| compound | method | remark | vacancy-mediated migration barrier of substitutional P on Ir sites, as an P–vacancy pair [eV] |
|---|---|---|---|
| P migration in bulk Ir | r2SCAN meta-GGA | this method missed its lab check | 1.55 |